First-principles data

PBEsol run on moganite (SiO2), interstitial He atom (He_i) finished: E_bind (single He interstitial) = -0.29 eV, effective volume of one added helium atom = 10.0 Å^3, change in total cell magnetisation on addition of one helium atom = 0.00 Bohr magnetons
PBEsol run on LaRhAuSi [Cmcm], interstitial He finished: E_bind (single He interstitial) = -1.36 eV, effective volume of one added helium atom = 4.8 Å^3, change in total cell magnetisation on addition of one helium atom = 0.00 Bohr magnetons
r2SCAN run on α-Ti3AlC2, interstitial He atom (He_i) finished: E_bind (single He interstitial) = -2.43 eV, effective volume of one added helium atom = 5.9 Å^3, change in total cell magnetisation on addition of one helium atom = 0.00 Bohr magnetons
r2SCAN run on Ti6C2N [P4_2/mnm, no. 136], interstitial He atom (He_i) finished: E_bind (single He interstitial) = -2.39 eV, effective volume of one added helium atom = 2.5 Å^3, change in total cell magnetisation on addition of one helium atom = 0.00 Bohr magnetons
r2SCAN run on Hf10Ge7 [P-31m, no. 162], interstitial He atom (He_i) (remark: in a cell of 17 atoms) finished: E_bind (single He interstitial) = -2.11 eV, effective volume of one added helium atom = 4.6 Å^3
r2SCAN run on NaWO3 [Pnma, no. 62], interstitial He atom (He_i) (remark: in a cell of 20 atoms) finished: E_bind (single He interstitial) = -1.16 eV, effective volume of one added helium atom = 3.1 Å^3
r2SCAN run on GdV3O6 [P2_12_12_1, no. 19], interstitial He atom (He_i) finished: E_bind (single He interstitial) = -0.38 eV, effective volume of one added helium atom = 1.2 Å^3, change in total cell magnetisation on addition of one helium atom = 0.00 Bohr magnetons
r2SCAN run on ZnHfN2 [Pna2_1, no. 33], interstitial He atom (He_i) finished: E_bind (single He interstitial) = -1.40 eV, effective volume of one added helium atom = 2.9 Å^3, change in total cell magnetisation on addition of one helium atom = 0.00 Bohr magnetons
r2SCAN run on Y3Pa3Ge2Si9 [Pmma, no. 51], interstitial He atom (He_i) finished: E_bind (single He interstitial) = -1.64 eV, effective volume of one added helium atom = 5.9 Å^3, change in total cell magnetisation on addition of one helium atom = 0.00 Bohr magnetons
r2SCAN run on Y4Sc3S8 [I4/mmm], interstitial He finished: E_bind (single He interstitial) = -0.29 eV, effective volume of one added helium atom = 2.4 Å^3, change in total cell magnetisation on addition of one helium atom = 0.00 Bohr magnetons
r2SCAN run on LT-TiPtGe, interstitial He atom (He_i) finished: E_bind (single He interstitial) = -1.22 eV, effective volume of one added helium atom = 2.8 Å^3, change in total cell magnetisation on addition of one helium atom = 0.00 Bohr magnetons
r2SCAN run on CaZr6C2 [P-3m1], interstitial He finished: E_bind (single He interstitial) = -1.32 eV, effective volume of one added helium atom = 3.9 Å^3
r2SCAN run on La3N4H3 [I4mm, no. 107], interstitial He atom (He_i) finished: E_bind (single He interstitial) = -0.18 eV, effective volume of one added helium atom = 6.6 Å^3, change in total cell magnetisation on addition of one helium atom = 0.00 Bohr magnetons
r2SCAN run on Ni3Rh3GeAs3 [P-6m2, no. 187], interstitial He atom (He_i) (remark: in a cell of 20 atoms) finished: E_bind (single He interstitial) = -0.46 eV, effective volume of one added helium atom = 1.8 Å^3
r2SCAN run on NaTi5O3 [P-3m1, no. 164], interstitial He atom (He_i) finished: E_bind (single He interstitial) = -1.19 eV, effective volume of one added helium atom = 6.3 Å^3, change in total cell magnetisation on addition of one helium atom = 0.00 Bohr magnetons
r2SCAN run on Pa3AsN4 [R-3m], interstitial He finished: E_bind (single He interstitial) = -1.11 eV, effective volume of one added helium atom = 2.1 Å^3, change in total cell magnetisation on addition of one helium atom = 0.00 Bohr magnetons